Simulation summary

In-Zn-O in the amorphous phase (In:Zn at. ratio 1:3), H atom (of a hydroxyl; nearest O at 0.981 and 1.93 Å; its O has Zn at 1.96 Å (which has 4 O), Zn at 2.10 Å (5 O), Zn at 2.13 Å (4 O)) at interstitial H (charge +1; as a hydroxyl; nearest metals Zn at 2.5 Å, Zn at 2.5 Å, Zn at 2.6 Å, Zn at 2.6 Å and Zn at 2.6 Å) | r²SCAN (remark: such values missed their lab check, which had only other elements; a learned potential made the glass; includes a lasting rearrangement of the glass) | ²H quadrupole coupling C_Q (eQV_zz/h): 0.242 MHz | quadrupolar asymmetry: 0.04
oxidative addition Mo(CO)5(g) + CH4(g) → MoH(CH3)(CO)5(g) | PBE0-D3(BJ)//ωB97X-D3(BJ) (remark: the same calculation in ωB97M-V missed its lab check on transition metals' reaction enthalpies) | H(products) − H(reactants) at 298 K: 88.1 kJ mol⁻¹
unsupported w-ZnO(10-10) film (P6_3mc, 6 cation layers), 2×1 cell, with 1 × (O replaced by 2 F) on each face per 34 Å² cell | r2SCAN+rVV10 (remark: not checked against measurements) | γ_surf (mean of both faces, relative to the crystal and free HF and H2O at 0 K): 0.48 J/m^2 | energy relative to the bulk wurtzite (P63mc) phase and free HF and H2O at 0 K: 83.6 meV per cation | ΔE_rxn per O exchanged for 2 F (clean-slab reference, HF consumed, H2O formed, negative if favored): -1.707 eV | absolute value of the vacuum-level discontinuity across the film: 0.01 eV | IP − IP_bare (each from the bulk valence band edge and averaged over both faces): 0.80 eV
o-HfO2 (Pca2_1), Au replacing Hf | r2SCAN with HSE06 band edges (remark: such peaks were too low in GaN) | peak emission energy Eem for electron capture at charge -1 (if radiative): 1.94 eV
amorphous InGaZnO_x (In/Ga/Zn molar ratio 4/2/3), O atom (of a hydroxyl; neighbours Zn at 2.02 Å (which has 5 O), Zn at 2.03 Å (4 O), In at 2.45 Å (6 O); H at 0.973 Å; 0.97 Å from the defect) at interstitial H (charge +1; as a hydroxyl; nearest metals Zn at 2.4 Å, In at 2.5 Å, Zn at 2.5 Å, In at 2.6 Å and In at 2.6 Å) | r2SCAN ΔSCF (remark: a learned potential made the glass; without the cell's charged background, about 0.2 eV higher per unit of positive charge) | O 1s core-level binding energy shift relative to the O average in the defect-free film: 1.53 eV
gaseous ScOCl, name: chlorooxoscandium | ωB97M-V without VV10//ωB97X-D3(BJ) (remark: not checked against measurements) | mean electronic polarisability at zero frequency: 6.81 Å^3
GaAs (F-43m) with Si on 3.12% of the Ga sites (6.9×10²⁰ cm⁻³), periodic array of neutral dopants, at the undoped r2SCAN lattice, no spin-orbit coupling | LAK on r2SCAN geometries (remark: the same calculation in HSE06 missed its lab check) | calculated carrier-induced bandgap shift at matched electron density (undoped host, uniform neutralising background): -0.007 eV
m-ZrO2, Cl replacing O, charge 0, spin 1/2, on the O site with 3 Zr at a mean 2.09 Å, about C1 symmetry, nucleus: Zr with 7 O at 2.06 to 2.30 Å, 3.3 Å from the atom with the most spin | r2SCAN on HSE06 geometries | integrated spin magnetization in the atom's Voronoi volume: 0.023 electrons
LaF3(0001), ligand transfer F* + Al(CH3)3 → CH3* + AlF(CH3)2, which hands CH3 to a top La atom (originally bonded to 9 F), 1.33 nm² cell | rev-vdW-DF2//r2SCAN+rVV10 (remark: r2SCAN+rVV10 missed its lab check on barriers; a higher saddle may lie on the way; a lower path may exist) | activation energy from the adsorbed state: 1.54 eV | energy of the TS referenced to the separated reactants: 0.31 eV | reverse reaction barrier with the products still adsorbed: 0.38 eV
otherwise bare β2(2×4)-reconstructed GaAs(001) surface, reaction H* + H* → H2(g) (recombinative desorption) at a threefold atom at the trench's edge and the dimer atom that it bears (Ga-H and As-H), 2.55 nm² cell | ωB97M-V//r2SCAN+rVV10 (remark: not checked against measurements) | reaction energy including product desorption: 0.43 eV | energy of reaction to the adsorbed products (desorption not included): 0.32 eV | product desorption energy: 0.11 eV
gas-phase reaction ZnMe(OAc) → ZnMe + OAc | ωB97M-V//PBE0-D3(BJ) (remark: not checked against measurements) | BDE at 298 K: 448.1 kJ mol⁻¹ | free energy change ΔG for the reaction at 298 K, 1 bar: 403 kJ mol⁻¹ | free energy change ΔG for the reaction at 500 K, 1 bar: 369 kJ mol⁻¹ | free energy change ΔG for the reaction at 700 K, 1 bar: 336 kJ mol⁻¹
the aqueous conversion of [Cu(H3SiO4)2(H2O)4] (octahedral, doublet, ligand bound by 2 O, protonated at O ×6) to [Cu(H3SiO4)2(H2O)3] (square pyramidal, doublet, ligand bound by 2 O, protonated at O ×6), balanced by liquid water; ligand, in any protonation state: silicate | LC-ωPBE-D3(BJ)/SMD//B3LYP-D4 with no outer waters (remark: not checked against measurements) | standard Gibbs energy difference (products − reactants) at 25 °C: -17.9 kJ mol⁻¹
gaseous Ru(C2H4)(CO)2, name: dicarbonyl(ethylene)ruthenium | ωB97X-D3(BJ) | zero-point energy: 1.922 eV
bare Ru(0001), reaction Ru(dmbd)(CO)3 → C9H9O3Ru* + H* (by C-H scission; Ru(dmbd)(CO)3 = tricarbonyl(2,3-dimethylbutadiene)ruthenium) at a full inhibitor layer of 3-hexyne (bound by hexyne → C6H9* + ½ H2; 3.2 per nm²), 1.57 nm² cell | rev-vdW-DF2//r2SCAN+rVV10 (remark: not checked against measurements; a product has no bond to the surface, and might desorb; the inhibitors move aside, over an unknown barrier) | reaction energy from the separated reactants to the adsorbed products: 1.16 eV
bulk SnO2 (P42/mnm) in which Se substitutes for 2.08 mol% of the O (dopant density 1.1×10²¹ cm⁻³), periodic array of neutral dopants, at the undoped r2SCAN lattice, site symmetry m, no spin-orbit coupling | HSE06 on r2SCAN geometries (remark: not checked against measurements; another form is close in energy, and other methods may prefer it) | calculated mean energy of the second-lowest impurity band in the gap (above the valence band edge): 0.97 eV | calculated bottom of the second-lowest impurity band in the gap (above the valence band edge): 0.94 eV | calculated top of the second-lowest impurity band in the gap (above the valence band edge): 0.99 eV | filling of the second-lowest impurity band in the gap: 100 % | share on Se of the second-lowest impurity band in the gap: 49 % | share on Se's neighbors of the second-lowest impurity band in the gap: 6 %
Cl⁺ fragment ion production via e⁻ + SiHCl2Br → SiHClBr + Cl⁺ + 2e⁻ in the gas phase | B2GP-PLYP-D3(BJ)//ωB97X-D3(BJ) (remark: not checked against measurements) | minimum energy thermochemically required for the reaction at 0 K: 17.48 eV
interstitial H in amorphous In-Ga-Zn oxide (In:Ga:Zn = 2:1:3), mean over 3 sites with 3 In around the hydroxyl's O, Fermi level at the conduction band minimum, against ½H2 | HSE (remark: a learned potential made the glass; not checked against measurements) | formation energy in charge state +1: -0.73 eV
gaseous Ag(C2H4), name: (ethylene)silver | ωB97M-V//ωB97X-D3(BJ) (remark: not checked against measurements) | first vertical ionization energy: 6.17 eV | adiabatic ionization energy (AIE): 5.86 eV | EA (vertical): 0.57 eV | adiabatic electron affinity (optimised anion fragmented but still loosely held together): 1.11 eV | VDE of the anion (dissociated into weakly bound fragments): 1.17 eV
the gas-phase reaction Nb(CH3O)5 → NbH(CH3O)4 + HCHO | r2SCAN-D4//PBE0-D3(BJ) (remark: not checked against measurements) | 298 K enthalpy of reaction: 217.8 kJ mol⁻¹
C in place of one Si atom 2.8 Å below the Si/Ti-terminated C54-TiSi2(131) surface, axes a < b < c, C relaxes off the site | RPBE on rescaled rev-vdW-DF2 geometries (remark: the same calculation in rev-vdW-DF2 missed its lab check on pure metals) | substitution energy of C for Si (C referenced to gas-phase CH4 minus 2 H2, Si to solid Si): 4.06 eV | ΔE_seg (this site minus the equivalent site at 4.6 Å depth): -0.34 eV
an isolated pair of neutral Pd atoms, lowest electronic state found, classical scattering by the repulsive part of the potential, by centre-of-mass energy | scalar-relativistic PBE0 (remark: not checked against measurements) | transport cross-section σtr at E = 100 eV: 4.91 Å² | transport cross-section σtr at E = 300 eV: 3.17 Å² | transport cross-section σtr at E = 1000 eV: 1.83 Å² | transport cross-section σtr at E = 3000 eV: 1.02 Å²
substitutional nitrogen impurity (N_O) in amorphous In-Ga-Zn-O of composition In:Ga:Zn = 1:1:4, at an O site originally bonded to Ga at 1.84 Å, Ga at 1.88 Å, Zn at 2.02 Å, Zn at 2.25 Å, Fermi level at the conduction band minimum, against ½N2 and ½O2 | r²SCAN (remark: a learned potential made the glass; not checked against measurements, and a related check on crystals missed; one site in one model; includes a lasting rearrangement of the glass) | formation energy in charge state -1: 3.95 eV
5-layer stack of WSe2 in AbA BaB CbC BaB AbA stacking, sites lettered from the bottom, anions in capitals | rev-vdW-DF2 with spin-orbit coupling (remark: not checked against measurements) | difference in mean electrostatic potential at the atomic sites (layer 2 minus layer 1, counted from the bottom): 10.7 mV | difference in mean electrostatic potential at the atomic sites (layer 3 minus layer 2, counted from the bottom): 50.7 mV | difference in mean electrostatic potential at the atomic sites (layer 4 minus layer 3, counted from the bottom): -50.7 mV | difference in mean electrostatic potential at the atomic sites (layer 5 minus layer 4, counted from the bottom): -10.7 mV
IrSi (Pnma), isolated 0.63 nm thick (001) slab, 8 atomic layers, both faces Si-terminated and cut 0.89 Å above the next Ir layer, 300 K, current along [100] | RPBE on rescaled r2SCAN geometries (remark: not checked against measurements) | ballistic conductance per unit width at E − EF = -0.2 eV: 3.55 G₀/nm | ballistic conductance per unit width at E − EF = -0.1 eV: 2.15 G₀/nm | ballistic conductance per unit width at E − EF = +0.1 eV: 1.81 G₀/nm | ballistic conductance per unit width at E − EF = +0.2 eV: 1.67 G₀/nm
F on O's site in amorphous In-Ga-Zn oxide (In:Ga:Zn = 2:3:1) | HSE (remark: a learned potential made the glass; not checked against measurements) | standard deviation σ of the site-resolved reaction energies for filling oxygen vacancies of charge 0 from ½F2 to give defects of charge +1 with the Fermi level at the bottom of the conduction band: 0.48 eV | standard deviation σ of the site-resolved reaction energies for filling oxygen vacancies of charge +2 from ½F2 to give defects of charge +1 with the Fermi level at the bottom of the conduction band: 0.49 eV
the reaction CH3NHC* → CH3NC* + H* on Ni-terminated δ-Ni2Si(100) (axes b < a < c) | harmonic transition-state theory on rev-vdW-DF2 (remark: this method missed its lab check on barriers) | log10 kf(200 °C) in s⁻¹: 4.4 | log10 kf(300 °C) in s⁻¹: 6.1 | log10 kf(400 °C) in s⁻¹: 7.3 | log₁₀(k_−1/s⁻¹), reverse step, per site with θ = 1 for each reacting adsorbate, T = 300 °C: 1.6
a-InGaZnO4 model prepared by cooling at 270 K/ps, In atom (bonded to 6 O; to 5 O without the defect; 2.59 Å from the defect) at interstitial H (charge -1; as a hydroxyl; nearest metals Zn at 2.4 Å, Zn at 2.4 Å, In at 2.5 Å, Ga at 2.6 Å and In at 2.6 Å) | r²SCAN (remark: not checked against measurements; a learned potential made the glass; metals trap two of the electrons, and in HSE06 such forms are almost never as stable as charge +1; without the cell's charged background, about 0.2 eV higher per unit of positive charge; with the core hole its sign may differ) | initial-state In 1s core-level shift (CLS) from the mean In binding energy in the defect-free film: -0.07 eV | In 1s BE shift (initial state only, same atom, defective minus pristine): 0.23 eV
Si27C18O45H54 model of porous organosilicate glass (SiCOH) with two methyls for every three silicon atoms, one Kr atom, at one cell's bottleneck, centred 2.64 Å from the nearest atom of the undisturbed glass, closest contact Kr to H 2.87 Å, at the transition state | r2SCAN+rVV10 (remark: the glass is a bond-switching model; a lower path may be missing; the top is approximate, as no saddle converged) | Bader effective charge of krypton: 0.00 e | maximum displacement d_max of any glass atom: 0.38 Å | glass strain energy: 0.02 eV
gas-phase ligand exchange MoH2Cp2 + SiH2I2 → MoHCp2I + SiH3I | PBE0-D3(BJ)//ωB97X-D3(BJ) (remark: not checked against measurements; part of the path wasn't followed, so the barrier may be higher) | activation enthalpy at 298 K relative to the separated reactants on the singlet surface: 83.2 kJ mol⁻¹
thermal ALD of CoAl on Al/Co-terminated CoAl(110) from Co(EtCp)2, then AlH3(N(CH3)3), doses: 10 Pa for 2 s then 100 Pa for 10 s, with 5 s purges | a mean-field microkinetic model on r2SCAN+rVV10//rev-vdW-DF2 (worse than guessing on published processes) (remark: this model missed its lab check; the model has no sink for the precursor's carbon, so any that stays limits growth; the slab's lower magnetic state isn't used; the cycles deposit an excess of the co-reactant's metal, with solid C favoured; the co-reactant alone keeps depositing its own metal) | net Al loading per cycle at T = 300 °C: 17000 atoms/nm² | net Co loading per cycle at T = 300 °C: 0.00 atoms/nm² | net Al loading per cycle at T = 400 °C: 410000 atoms/nm² | net Co loading per cycle at T = 400 °C: 0.00 atoms/nm²
Pb2ZrTiO6 (R3m), Mo on Zr's site, with the pure elements as reservoirs | HSE (remark: a hybrid suits this metal reservoir poorly; not checked against measurements) | defect formation energy at mid-gap: 4.37 eV | most stable charge state with the Fermi level at midgap: 2 e | formation energy (charge +2, Fermi level at VBM): 0.44 eV | formation energy (charge +1, Fermi level at VBM): 2.71 eV | formation energy (charge 0, Fermi level at VBM): 5.25 eV | formation energy (charge -1, Fermi level at VBM): 7.83 eV
quartz (SiO2) (P3_221), pair made of F replacing O and a F interstitial, charge -1, spin 1/2, about C1 symmetry, nucleus: O with 2 Si at 1.60 to 1.63 Å, 1.63 Å from the atom with the most spin | PBEsol on HSE06 geometries (remark: this charge is never the stable one) | isotropic hyperfine interaction with the oxygen-17 nucleus: -46.0 MHz | ¹⁷O anisotropic HFCC A_aniso (A∥ = A_iso + 2A_aniso): -4.34 MHz | e²qQ/h for ¹⁷O: -5.07 MHz | integrated spin magnetization in the atom's Voronoi volume: 0.029 electrons